{"compound": "C1 Dy3 In1", "space_group": "Pm-3m", "method": "DFT-r2SCAN", "interband contribution to ε_2 at 0.5 eV": 26, "interband contribution to ε_2 at 0.75 eV": 19, "interband contribution to ε_2 at 1 eV": 16, "interband contribution to ε_2 at 1.25 eV": 15, "interband contribution to ε_2 at 1.5 eV": 15, "interband contribution to ε_2 at 2 eV": 16}
{"compound": "HfZr9In2", "space_group": "P4/mmm", "method": "DFT-r2SCAN", "elastic stiffness constant C11 [GPa]": 134, "elastic stiffness constant C12 [GPa]": 81.9, "elastic stiffness constant C13 [GPa]": 76.8, "elastic stiffness constant C33 [GPa]": 143, "elastic stiffness constant C44 [GPa]": 68.0, "elastic stiffness constant C66 [GPa]": 73.3}
{"compound": "spinel-type HgAl2Se4", "method": "DFT-r2SCAN", "energy separation ΔE to the next valence band [eV]": 0.00}
{"compound": "Ge2 Rh1 Ti2", "space_group": "P4/mbm", "method": "DFT-r2SCAN", "interband contribution to ε_2 at 0.5 eV": 43, "interband contribution to ε_2 at 0.75 eV": 39, "interband contribution to ε_2 at 1 eV": 30, "interband contribution to ε_2 at 1.25 eV": 28, "interband contribution to ε_2 at 1.5 eV": 25, "interband contribution to ε_2 at 2 eV": 22}
{"compound": "Ag2 Br2 Cl1 Na1", "space_group": "Cmc2_1", "method": "r²SCAN+rVV10", "enthalpy of formation [eV atom⁻¹]": -0.89}
{"compound": "B1 K2 Na1 P2", "space_group": "C2/m", "method": "r²SCAN+rVV10", "elastic stiffness constant C11 [GPa]": 27.5, "elastic stiffness constant C12 [GPa]": 16.1, "elastic stiffness constant C13 [GPa]": 20.2, "elastic stiffness constant C22 [GPa]": 45.3, "elastic stiffness constant C23 [GPa]": 13.7, "elastic stiffness constant C33 [GPa]": 38.3}
{"compound": "Ca3 Ir4 Si4", "space_group": "Immm", "system": "193Ir Mössbauer spectrum", "method": "DFT-r2SCAN", "mean isomer shift δ with respect to metallic iridium [mm/s]": 0.74}
{"compound": "Cu3 O4 Ra1", "space_group": "Cmmm", "method": "r²SCAN+U", "average QTAIM charge of Ra [e]": 1.63, "average QTAIM charge of Cu [e]": 1.08, "average QTAIM charge of O [e]": -1.22}
{"compound": "B1 strontium selenide", "measured": "smallest direct gap 4.47 eV (NaCl type, single crystal, 2 K, direct gap at X point), band gap 3.81 eV (NaCl type, single crystal, 2 K, indirect, X conduction band to Γ valence band)", "method": "GW (G0W0 from r²SCAN)", "calculated E_g (direct) [eV]": 4.65, "quasiparticle renormalization factor Z at the VBM": 0.79, "CBM quasiparticle weight Z": 0.82, "calculated SOC-corrected band gap [eV]": 3.88, "calculated min. direct gap (incl. SOC) [eV]": 4.52}
{"compound": "Al2 Au4 Cu1 La1", "space_group": "R-3m", "method": "DFT-r2SCAN", "remark": "metallic, and in good metals electrons carry most of the heat", "Pugh's ratio B/G": 3.01, "longitudinal wave velocity [km s⁻¹]": 3.73, "transverse wave speed c_T [km s⁻¹]": 1.79, "average acoustic velocity [km s⁻¹]": 2.01, "θ_D [K]": 225, "minimum lattice thermal conductivity κ_min [W/(m·K)]": 0.57}
{"compound": "In1 La2 Y1", "space_group": "P4/mmm", "method": "DFT-r2SCAN", "remark": "metallic, and in good metals electrons carry most of the heat", "Pugh's ratio B/G": 1.45, "longitudinal wave velocity [km s⁻¹]": 3.56, "transverse wave speed c_T [km s⁻¹]": 2.13, "average acoustic velocity [km s⁻¹]": 2.36, "θ_D [K]": 223, "minimum lattice thermal conductivity κ_min [W/(m·K)]": 0.44}
{"compound": "YCoNiP2", "space_group": "I-4m2", "method": "DFT-r2SCAN", "worst-axis resistivity scaling figure of merit ρ_0 × λ [×10⁻¹⁶ Ω m²]": 33.8}
{"compound": "La1 Ni5 P2", "space_group": "Immm", "method": "DFT-r2SCAN", "interband contribution to ε_2 at 3 eV": 11, "interband contribution to ε_2 at 5 eV": 7.3}
{"compound": "Cr1 Cu1 Rh6", "space_group": "P4/mmm", "method": "DFT-r2SCAN", "incompressibility [GPa]": 241}
{"compound": "Ba1 Cr1 Cu1 S3", "space_group": "Cmcm", "method": "DFT-r2SCAN", "energy above hull (E_hull) [meV atom⁻¹]": 21, "energy of cohesion [eV atom⁻¹]": 4.36, "mass per unit volume [g/cm^3]": 4.82}
{"compound": "La2NiPd3Sn4", "space_group": "P-4m2", "method": "DFT-r2SCAN", "hyperbolic bandwidth [eV]": 0.00, "average interband dielectric loss factor ε″ over the 800–2500 nm band": 26}
{"compound": "Hf1 N5 Sc4", "space_group": "Immm", "method": "DFT-r2SCAN", "reflectivity for light of wavelength 450 nm [%]": 24, "reflectivity for light of wavelength 550 nm [%]": 14, "reflectivity for light of wavelength 633 nm [%]": 5, "reflectivity for light of wavelength 650 nm [%]": 4}
{"compound": "cobalt dioxide (CoO2)", "space_group": "C2/m", "method": "r²SCAN+U+rVV10", "magnitude of the O quadrupole coupling constant [MHz]": 1.60, "highest pure quadrupole resonance frequency of oxygen [MHz]": 0.479}
{"compound": "Fe3 V13", "space_group": "Amm2", "method": "DFT-r2SCAN", "first-neighbor distance r(V–V) [angstrom]": 2.50, "shortest V–Fe bond length [angstrom]": 2.52}
{"compound": "Ag9 Ca2 Sn1", "space_group": "R-3m", "method": "DFT-r2SCAN", "4d orbital population per Ag atom (occupied states)": 9.9, "centre of gravity of the occupied Ag 4d states with respect to the Fermi energy [eV]": -4.97, "5s orbital population per Sn atom (occupied states)": 1.9, "centre of gravity of the occupied Sn 5s states with respect to the Fermi energy [eV]": -6.65, "5p orbital population per Sn atom (occupied states)": 3.2, "centre of gravity of the occupied Sn 5p states with respect to the Fermi energy [eV]": -2.13}
{"compound": "Ca1 O12 Ru3", "space_group": "R3c", "method": "DFT-r2SCAN", "PDOS(E_F) of calcium 3d orbitals per eV per atom of Ca": 0.087, "PDOS(E_F) of ruthenium 4d orbitals per eV per atom of Ru": 0.95, "PDOS(E_F) of oxygen 2p orbitals per eV per atom of O": 0.39}
{"compound": "Fr2 H4 Hg1", "space_group": "Pnma", "method": "DFT-r2SCAN", "energy above hull (E_hull) [meV atom⁻¹]": 0.0, "mass per unit volume [g/cm^3]": 6.20, "formation energy with SOC [eV atom⁻¹]": -0.190}
{"compound": "Ag4 Al2 Zn3", "space_group": "P-1", "method": "DFT-r2SCAN", "hyperbolic bandwidth [eV]": 0.00, "average interband dielectric loss factor ε″ over the 800–2500 nm band": 35}
{"compound": "Ga1 Mg2 Rh5 Si2", "space_group": "P4/mbm", "method": "DFT-r2SCAN", "shortest Rh–Si bond length [angstrom]": 2.32, "shortest Rh–Ga bond length [angstrom]": 2.60, "shortest Mg–Si bond length [angstrom]": 2.69}